{"compound": "intermetallic Ta2VRu", "space_group": "Fm-3m, #225", "method": "r2SCAN", "unscreened free-electron (Drude) plasma energy [eV]": 4.97, "lowest plasmon frequency [eV]": 16.03, "percentage of solar radiation absorbed by an opaque slab [%]": 38, "visible light transmittance of a 10 nm film [%]": 13, "average interband dielectric loss factor ε″ over the 800–2500 nm band": 42}
{"compound": "intermetallic ThRh2Cd", "space_group": "P4/mmm, #123", "method": "r2SCAN", "unscreened free-electron (Drude) plasma energy [eV]": 3.12, "lowest principal unscreened plasma frequency [eV]": 2.86, "lowest plasmon frequency [eV]": 13.46, "percentage of solar radiation absorbed by an opaque slab [%]": 48, "visible light transmittance of a 10 nm film [%]": 17, "spectral extent of optical hyperbolicity [eV]": 0.00}
{"compound": "intermetallic HfPt2Cu", "space_group": "Pmmn, #59", "method": "r2SCAN", "unscreened free-electron (Drude) plasma energy [eV]": 5.21, "lowest principal unscreened plasma frequency [eV]": 3.89, "lowest plasmon frequency [eV]": 12.73, "percentage of solar radiation absorbed by an opaque slab [%]": 44, "visible light transmittance of a 10 nm film [%]": 22, "spectral extent of optical hyperbolicity [eV]": 0.00}
{"compound": "cobalt ruthenium aluminum silicide (CoRuAlSi)", "space_group": "Pmmm, #47", "method": "r2SCAN", "unscreened free-electron (Drude) plasma energy [eV]": 3.75, "lowest principal unscreened plasma frequency [eV]": 3.22, "lowest plasmon frequency [eV]": 23.46, "percentage of solar radiation absorbed by an opaque slab [%]": 50, "visible light transmittance of a 10 nm film [%]": 24, "spectral extent of optical hyperbolicity [eV]": 0.00}
{"compound": "tantalum aluminum silicide (Ta3Al2Si4)", "space_group": "C2, #5", "method": "r2SCAN", "unscreened free-electron (Drude) plasma energy [eV]": 3.77, "lowest principal unscreened plasma frequency [eV]": 3.43, "lowest plasmon frequency [eV]": 19.98, "percentage of solar radiation absorbed by an opaque slab [%]": 51, "visible light transmittance of a 10 nm film [%]": 27, "spectral extent of optical hyperbolicity [eV]": 0.00}
{"compound": "MgRhSn", "space_group": "P4/nmm", "method": "r2SCAN", "unscreened free-electron (Drude) plasma energy [eV]": 4.60, "lowest principal unscreened plasma frequency [eV]": 4.45, "lowest plasmon frequency [eV]": 14.61, "quasi-static Q_LSPR (−ε_1/ε_2) at 633 nm": 0.02, "percentage of solar radiation absorbed by an opaque slab [%]": 45, "visible light transmittance of a 10 nm film [%]": 28}
{"compound": "intermetallic Y2RuIn8", "space_group": "P4/mmm, #123", "method": "r2SCAN", "unscreened free-electron (Drude) plasma energy [eV]": 4.33, "lowest principal unscreened plasma frequency [eV]": 3.56, "lowest plasmon frequency [eV]": 12.38, "quasi-static Q_LSPR (−ε_1/ε_2) at 633 nm": 0.20, "percentage of solar radiation absorbed by an opaque slab [%]": 36, "visible light transmittance of a 10 nm film [%]": 17}
{"compound": "intermetallic NiCuZn6", "space_group": "I4/mmm, #139", "method": "r2SCAN", "unscreened free-electron (Drude) plasma energy [eV]": 7.72, "lowest principal unscreened plasma frequency [eV]": 6.49, "lowest plasmon frequency [eV]": 12.99, "quasi-static Q_LSPR (−ε_1/ε_2) at 633 nm": 0.08, "percentage of solar radiation absorbed by an opaque slab [%]": 27, "visible light transmittance of a 10 nm film [%]": 17}
{"compound": "intermetallic Sc3Ga2Al4", "space_group": "C2/m, #12", "method": "r2SCAN", "unscreened free-electron (Drude) plasma energy [eV]": 4.37, "lowest principal unscreened plasma frequency [eV]": 3.58, "lowest plasmon frequency [eV]": 15.05, "quasi-static Q_LSPR (−ε_1/ε_2) at 633 nm": 0.03, "percentage of solar radiation absorbed by an opaque slab [%]": 43, "visible light transmittance of a 10 nm film [%]": 24}
{"compound": "Ca2RhSi", "space_group": "R3m", "method": "r2SCAN+rVV10", "unscreened free-electron (Drude) plasma energy [eV]": 4.48, "lowest principal unscreened plasma frequency [eV]": 2.92, "lowest plasmon frequency [eV]": 10.72, "quasi-static Q_LSPR (−ε_1/ε_2) at 633 nm": 1.2, "percentage of solar radiation absorbed by an opaque slab [%]": 39, "visible light transmittance of a 10 nm film [%]": 59}
{"compound": "intermetallic La2Pd3AuGa4", "space_group": "P-4m2, #115", "method": "r2SCAN", "unscreened free-electron (Drude) plasma energy [eV]": 4.50, "lowest principal unscreened plasma frequency [eV]": 3.29, "lowest plasmon frequency [eV]": 12.33, "quasi-static Q_LSPR (−ε_1/ε_2) at 633 nm": 0.58, "percentage of solar radiation absorbed by an opaque slab [%]": 34, "visible light transmittance of a 10 nm film [%]": 36}
{"compound": "intermetallic Mg8Pd2Al", "space_group": "C2/m, #12", "method": "r2SCAN", "unscreened free-electron (Drude) plasma energy [eV]": 5.28, "lowest principal unscreened plasma frequency [eV]": 4.93, "lowest plasmon frequency [eV]": 10.33, "quasi-static Q_LSPR (−ε_1/ε_2) at 633 nm": 1.9, "percentage of solar radiation absorbed by an opaque slab [%]": 17, "visible light transmittance of a 10 nm film [%]": 25}
{"compound": "Ba2RhZn", "space_group": "R3m", "method": "r2SCAN+rVV10", "unscreened free-electron (Drude) plasma energy [eV]": 2.61, "lowest principal unscreened plasma frequency [eV]": 2.50, "lowest plasmon frequency [eV]": 4.83, "energy width of the transparent range above the plasmon [eV]": 0.00, "percentage of solar radiation absorbed by an opaque slab [%]": 50, "visible light transmittance of a 10 nm film [%]": 34}
{"compound": "intermetallic Sc2Ir2Ga3", "space_group": "C2/m, #12", "method": "r2SCAN", "unscreened free-electron (Drude) plasma energy [eV]": 4.04, "lowest principal unscreened plasma frequency [eV]": 3.56, "lowest plasmon frequency [eV]": 16.56, "percentage of solar radiation absorbed by an opaque slab [%]": 46, "visible light transmittance of a 10 nm film [%]": 31, "spectral extent of optical hyperbolicity [eV]": 0.00}
{"compound": "intermetallic LaMgCu", "space_group": "Pmma, #51", "method": "r2SCAN", "unscreened free-electron (Drude) plasma energy [eV]": 3.02, "lowest principal unscreened plasma frequency [eV]": 2.75, "lowest plasmon frequency [eV]": 11.22, "quasi-static Q_LSPR (−ε_1/ε_2) at 633 nm": 0.57, "percentage of solar radiation absorbed by an opaque slab [%]": 35, "visible light transmittance of a 10 nm film [%]": 31}
{"compound": "intermetallic Pt2RhGa", "space_group": "P4/mmm, #123", "method": "r2SCAN", "unscreened free-electron (Drude) plasma energy [eV]": 5.67, "lowest principal unscreened plasma frequency [eV]": 5.11, "lowest plasmon frequency [eV]": 21.30, "percentage of solar radiation absorbed by an opaque slab [%]": 38, "visible light transmittance of a 10 nm film [%]": 16, "spectral extent of optical hyperbolicity [eV]": 0.00}
{"compound": "zirconium niobium nickel silicide (ZrNbNiSi2)", "space_group": "C2/m, #12", "method": "r2SCAN", "unscreened free-electron (Drude) plasma energy [eV]": 3.13, "lowest principal unscreened plasma frequency [eV]": 3.04, "lowest plasmon frequency [eV]": 19.15, "percentage of solar radiation absorbed by an opaque slab [%]": 47, "visible light transmittance of a 10 nm film [%]": 25, "spectral extent of optical hyperbolicity [eV]": 0.00}
{"compound": "CaMg2", "space_group": "P63/mmc", "method": "r2SCAN", "unscreened free-electron (Drude) plasma energy [eV]": 4.29, "lowest principal unscreened plasma frequency [eV]": 4.22, "lowest plasmon frequency [eV]": 10.07, "quasi-static Q_LSPR (−ε_1/ε_2) at 633 nm": 2.8, "percentage of solar radiation absorbed by an opaque slab [%]": 20, "visible light transmittance of a 10 nm film [%]": 47}
{"compound": "intermetallic Mg5PdAl", "space_group": "P4/mmm, #123", "method": "r2SCAN", "unscreened free-electron (Drude) plasma energy [eV]": 6.13, "lowest principal unscreened plasma frequency [eV]": 5.72, "lowest plasmon frequency [eV]": 11.77, "quasi-static Q_LSPR (−ε_1/ε_2) at 633 nm": 0.88, "percentage of solar radiation absorbed by an opaque slab [%]": 24, "visible light transmittance of a 10 nm film [%]": 17}
{"compound": "intermetallic Zn7Al3", "space_group": "C2/m, #12", "method": "r2SCAN", "unscreened free-electron (Drude) plasma energy [eV]": 10.98, "lowest principal unscreened plasma frequency [eV]": 10.59, "lowest plasmon frequency [eV]": 13.56, "quasi-static Q_LSPR (−ε_1/ε_2) at 633 nm": 3.3, "percentage of solar radiation absorbed by an opaque slab [%]": 10, "visible light transmittance of a 10 nm film [%]": 19}
{"compound": "intermetallic La2AuGa3", "space_group": "Fmmm, #69", "method": "r2SCAN", "unscreened free-electron (Drude) plasma energy [eV]": 2.92, "lowest principal unscreened plasma frequency [eV]": 2.66, "lowest plasmon frequency [eV]": 13.03, "percentage of solar radiation absorbed by an opaque slab [%]": 48, "visible light transmittance of a 10 nm film [%]": 31, "spectral extent of optical hyperbolicity [eV]": 0.00}
{"compound": "intermetallic Sc4PdPt2Au", "space_group": "R-3m, #166", "method": "r2SCAN", "unscreened free-electron (Drude) plasma energy [eV]": 5.50, "lowest principal unscreened plasma frequency [eV]": 5.39, "lowest plasmon frequency [eV]": 11.51, "quasi-static Q_LSPR (−ε_1/ε_2) at 633 nm": 0.91, "percentage of solar radiation absorbed by an opaque slab [%]": 37, "visible light transmittance of a 10 nm film [%]": 57}
{"compound": "intermetallic Y2RhPdGa4", "space_group": "Amm2, #38", "method": "r2SCAN", "unscreened free-electron (Drude) plasma energy [eV]": 4.37, "lowest principal unscreened plasma frequency [eV]": 3.73, "lowest plasmon frequency [eV]": 14.00, "quasi-static Q_LSPR (−ε_1/ε_2) at 633 nm": 0.14, "percentage of solar radiation absorbed by an opaque slab [%]": 43, "visible light transmittance of a 10 nm film [%]": 30}
{"compound": "intermetallic VRh2Cu", "space_group": "Fm-3m, #225", "method": "r2SCAN", "unscreened free-electron (Drude) plasma energy [eV]": 2.69, "lowest plasmon frequency [eV]": 9.11, "percentage of solar radiation absorbed by an opaque slab [%]": 33, "visible light transmittance of a 10 nm film [%]": 7, "average interband dielectric loss factor ε″ over the 800–2500 nm band": 56}
{"compound": "scandium zinc nitride (Sc3Zn3N)", "space_group": "Fd-3m, #227", "method": "r2SCAN", "unscreened free-electron (Drude) plasma energy [eV]": 1.67, "lowest plasmon frequency [eV]": 13.26, "quasi-static Q_LSPR (−ε_1/ε_2) at 633 nm": 0.27, "percentage of solar radiation absorbed by an opaque slab [%]": 47, "visible light transmittance of a 10 nm film [%]": 35, "average interband dielectric loss factor ε″ over the 800–2500 nm band": 33}
{"compound": "intermetallic ScMg2Ag2", "space_group": "Cmmm, #65", "method": "r2SCAN", "unscreened free-electron (Drude) plasma energy [eV]": 5.45, "lowest principal unscreened plasma frequency [eV]": 5.20, "lowest plasmon frequency [eV]": 10.52, "quasi-static Q_LSPR (−ε_1/ε_2) at 633 nm": 0.32, "percentage of solar radiation absorbed by an opaque slab [%]": 32, "visible light transmittance of a 10 nm film [%]": 27}
{"compound": "intermetallic Mg5NiZn4", "space_group": "P4/mmm, #123", "method": "r2SCAN", "unscreened free-electron (Drude) plasma energy [eV]": 7.02, "lowest principal unscreened plasma frequency [eV]": 6.15, "lowest plasmon frequency [eV]": 12.18, "quasi-static Q_LSPR (−ε_1/ε_2) at 633 nm": 1.5, "percentage of solar radiation absorbed by an opaque slab [%]": 18, "visible light transmittance of a 10 nm film [%]": 20}
{"compound": "RuNb4S8", "space_group": "P63/mmc", "method": "r2SCAN", "unscreened free-electron (Drude) plasma energy [eV]": 1.65, "lowest principal unscreened plasma frequency [eV]": 1.48, "lowest plasmon frequency [eV]": 22.14, "percentage of solar radiation absorbed by an opaque slab [%]": 62, "visible light transmittance of a 10 nm film [%]": 40, "spectral extent of optical hyperbolicity [eV]": 0.00}
{"compound": "intermetallic Au4GaBi", "space_group": "C2/m, #12", "method": "r2SCAN", "unscreened free-electron (Drude) plasma energy [eV]": 4.04, "lowest principal unscreened plasma frequency [eV]": 3.45, "lowest plasmon frequency [eV]": 10.32, "quasi-static Q_LSPR (−ε_1/ε_2) at 633 nm": 0.57, "percentage of solar radiation absorbed by an opaque slab [%]": 31, "visible light transmittance of a 10 nm film [%]": 19}
{"compound": "magnesium silver germanide (Mg5Ag4Ge)", "space_group": "P4/mmm, #123", "method": "r2SCAN", "unscreened free-electron (Drude) plasma energy [eV]": 7.26, "lowest principal unscreened plasma frequency [eV]": 6.04, "lowest plasmon frequency [eV]": 9.45, "quasi-static Q_LSPR (−ε_1/ε_2) at 633 nm": 1.1, "percentage of solar radiation absorbed by an opaque slab [%]": 17, "visible light transmittance of a 10 nm film [%]": 23}
{"compound": "intermetallic Ag3Au2In2", "space_group": "C2/m, #12", "method": "r2SCAN", "unscreened free-electron (Drude) plasma energy [eV]": 7.44, "lowest principal unscreened plasma frequency [eV]": 6.97, "lowest plasmon frequency [eV]": 9.40, "quasi-static Q_LSPR (−ε_1/ε_2) at 633 nm": 1.4, "percentage of solar radiation absorbed by an opaque slab [%]": 20, "visible light transmittance of a 10 nm film [%]": 23}
{"compound": "intermetallic Hf2Ir3Zn2", "space_group": "C2/m, #12", "method": "r2SCAN", "unscreened free-electron (Drude) plasma energy [eV]": 3.89, "lowest principal unscreened plasma frequency [eV]": 3.73, "lowest plasmon frequency [eV]": 14.01, "percentage of solar radiation absorbed by an opaque slab [%]": 49, "visible light transmittance of a 10 nm film [%]": 22, "spectral extent of optical hyperbolicity [eV]": 0.00}